Computed values

[HSE06 hybrid DFT] triclinic Sr2Pt8Sb5P7 (P1): calculated band gap = 0.4 eV
[PET-OMAD-S (machine-learned potential)] Ru2Ir2CuAl3 (R-3m), (11-20) surface, 10.5 Å film: surface energy = 2.3 J/m2
[HSE03] triclinic Ti2FeIn intermetallic (P-1): density of states within about 0.4 eV of the Fermi level = 0.527 states/eV per atom
[optB86b-vdW] orthorhombic MoBiO4 (molybdenum bismuth oxide) (Pnc2), (0 1 0) slab, 5.4 Å film (remark: doubtful): work function = 4.3 eV
[MACE-MPA-0 (machine-learned potential)] CaCdO2 (P4/mmm): volume = 15 Å³/atom
[GGA-PBEsol] tetragonal LaCoBC (P4/nmm), neutral vacancy on the B sublattice (VB), 32-atom cell, from the pure elements: formation energy = -1.5 eV
[r2SCAN meta-GGA] trigonal Zr2O (zirconium oxide) (P-3m1), neutral interstitial O (O_i), 27-atom cell: density of states within about 0.4 eV of the Fermi level = 0.347 states/eV per atom
[PET-OMat-S+D3(BJ) (machine-learned potential)] rhombohedral KInSbH (R3m): bulk modulus = 23 GPa
[optB86b-vdW] CeMo2CSi2 (P4/mmm): density of states within about 0.4 eV of the Fermi level = 1.455 states/eV per atom
[GGA-PBEsol] ZnGa2Se4 (Fd-3m): shear modulus (Hill average) = 27.14 GPa, Young's modulus (Hill average) = 72.16 GPa, elastic constant C11 = 86.47 GPa, elastic constant C12 = 62.56 GPa, elastic constant C44 = 46.53 GPa, Poisson's ratio (Hill average) = 0.330
[MS1] monoclinic SrGa4O7 (strontium gallium oxide) (C2/c), substitutional Sc on the Ga site (ScGa) (site 2 of 2), 1 in 8: calculated widest gap near the Fermi level = 3.208 eV, calculated gap between filled and empty levels = 3.208 eV
[GGA-PBEsol] triclinic NiIrCu12 intermetallic (P-1): density of states within about 0.4 eV of the Fermi level = 0.543 states/eV per atom, highest zone-centre vibration of the computed cell = 264.7 cm⁻¹, energy of mixing from NiCu6 and IrCu6 in the C2/m structure = -1.763 meV/atom
[r2SCAN meta-GGA] trigonal Ba3FeNb2O9 (barium iron niobium oxide) (P-3m1), substitutional Ti on the Nb site (TiNb), 1 in 6: density of states within about 0.4 eV of the Fermi level = 0.110 states/eV per atom, spin polarisation near the Fermi level = -99.96 %, net spin moment of the cell = 13 μB, largest spin moment on one atom = 3.818 μB
[r2SCAN meta-GGA] monoclinic Hf2PdSi2 (hafnium palladium silicide) (C2/m), (1 0 0) slab, 8.9 Å film: surface energy = 2.2 J/m2
[r2SCAN+rVV10] cubic Co6BSn2 (Fm-3m), (1 1 1) slab, 17.2 Å film: density of states within about 0.2 eV of the Fermi level = 0.452 states/eV per atom, spin polarisation near the Fermi level = -18.84 %, largest spin moment on one atom = 1.663 μB
[SevenNet-l3i5 (machine-learned potential)] monoclinic Sr2SiO4 (P2_1/m), (0 1 0) slab, 14.2 Å film: surface energy = 0.6 J/m2
[HSE06 hybrid DFT] orthorhombic ordered Si0.5Ge0.375Sn0.125 (Cmm2), substitutional B on the Si site (BSi) (next to 1 Ge, 2 Si and 1 Sn), 1 in 16: calculated widest gap near the Fermi level = 0.479 eV, calculated gap between filled and empty levels = 0.000 eV
[r2SCAN meta-GGA] tetragonal Ti3TaCu2 intermetallic (P4/mmm) (remark: doubtful: this method may have relaxed the cell to another structure than the given one): bulk modulus = 144 GPa
[r2SCAN meta-GGA] orthorhombic YMn4Si2 (yttrium manganese silicide) (Cmmm), (1 1 0) slab, 14.7 Å film: work function = 5.0 eV
[MACE-MPA-0 (machine-learned potential)] monoclinic Sr2MnBiO6 (strontium manganese bismuth oxide) (C2/m): bulk modulus = 112 GPa
[HSE06 hybrid DFT] TlSe-type TlInTe2 (I4/mcm), (1 0 1) slab, 10.8 Å film: calculated band gap = 1.1 eV [observed: bulk TlInTe2 (I4/mcm): band gap = 0.86 eV (indirect)]
[r2SCAN meta-GGA] monoclinic Cs2Rh2SeS3 (Cm): energy of mixing from CsRhSe2 and CsRhS2 in the R-3m structure = 6.890 meV/atom
[HISS] rhombohedral La2CoSi (lanthanum cobalt silicide) (R3m), (11-20) slab, 10.1 Å film: density of states within about 0.2 eV of the Fermi level = 0.427 states/eV per atom
[TPSS] La4ZrTi3Si4 (I-42m): density of states within about 0.4 eV of the Fermi level = 1.224 states/eV per atom